{"formula": "monoclinic calcium pyroniobate", "xc": "DFT (r2SCAN)", "average vibrational frequency of the calcium atoms [cm^-1]": 203, "average vibrational frequency of the niobium atoms [cm^-1]": 256, "average vibrational frequency of the oxygen atoms [cm^-1]": 424}
{"formula": "AgHf₂O₈Te", "sg": "Cmmm", "xc": "DFT (r2SCAN)", "average vibrational frequency of the silver atoms [cm^-1]": 155, "average vibrational frequency of the hafnium atoms [cm^-1]": 151, "average vibrational frequency of the tellurium atoms [cm^-1]": 262, "average vibrational frequency of the oxygen atoms [cm^-1]": 446}
{"formula": "CsC2N5", "sg": "C2/c", "xc": "DFT (r2SCAN)", "average vibrational frequency of the cesium atoms [cm^-1]": 56, "average vibrational frequency of the carbon atoms [cm^-1]": 854, "average vibrational frequency of the nitrogen atoms [cm^-1]": 646}
{"formula": "HfAl4C4", "sg": "P-3m1", "xc": "DFT (r2SCAN)", "average vibrational frequency of the hafnium atoms [cm^-1]": 143, "average vibrational frequency of the aluminum atoms [cm^-1]": 369, "average vibrational frequency of the carbon atoms [cm^-1]": 600}
{"formula": "F₄KSm", "sg": "Pnma", "xc": "DFT (r2SCAN)", "average vibrational frequency of the potassium atoms [cm^-1]": 149, "average vibrational frequency of the samarium atoms [cm^-1]": 151, "average vibrational frequency of the fluorine atoms [cm^-1]": 276}
{"formula": "B₄NiO₁₀Y₂", "sg": "P2₁/c", "xc": "r2SCAN+U", "average vibrational frequency of the yttrium atoms [cm^-1]": 200, "average vibrational frequency of the nickel atoms [cm^-1]": 242, "average vibrational frequency of the boron atoms [cm^-1]": 819, "average vibrational frequency of the oxygen atoms [cm^-1]": 556}
{"formula": "AlCrMoO₆", "sg": "P4₂nm", "xc": "r2SCAN+U", "average vibrational frequency of the aluminum atoms [cm^-1]": 393, "average vibrational frequency of the chromium atoms [cm^-1]": 309, "average vibrational frequency of the molybdenum atoms [cm^-1]": 260, "average vibrational frequency of the oxygen atoms [cm^-1]": 485}
{"formula": "chalcopyrite As₂BeSn", "xc": "DFT (r2SCAN)", "average vibrational frequency of the beryllium atoms [cm^-1]": 460, "average vibrational frequency of the tin atoms [cm^-1]": 141, "average vibrational frequency of the arsenic atoms [cm^-1]": 174}
{"formula": "Pb4ZrTi3O12", "sg": "I4mm", "xc": "DFT (r2SCAN)", "average vibrational frequency of the lead atoms [cm^-1]": 75, "average vibrational frequency of the zirconium atoms [cm^-1]": 227, "average vibrational frequency of the titanium atoms [cm^-1]": 317, "average vibrational frequency of the oxygen atoms [cm^-1]": 377}
{"formula": "AsGaGeSe", "sg": "P3m1", "xc": "r2SCAN+rVV10", "average vibrational frequency of the gallium atoms [cm^-1]": 174, "average vibrational frequency of the germanium atoms [cm^-1]": 192, "average vibrational frequency of the arsenic atoms [cm^-1]": 169, "average vibrational frequency of the selenium atoms [cm^-1]": 151}
{"formula": "Au₂InSbSe₄", "sg": "P1", "xc": "r2SCAN+rVV10", "average vibrational frequency of the gold atoms [cm^-1]": 69, "average vibrational frequency of the indium atoms [cm^-1]": 114, "average vibrational frequency of the antimony atoms [cm^-1]": 102, "average vibrational frequency of the selenium atoms [cm^-1]": 144}
{"formula": "F₈TiZn₂", "sg": "C2/m", "xc": "DFT (r2SCAN)", "average vibrational frequency of the zinc atoms [cm^-1]": 177, "average vibrational frequency of the titanium atoms [cm^-1]": 365, "average vibrational frequency of the fluorine atoms [cm^-1]": 301}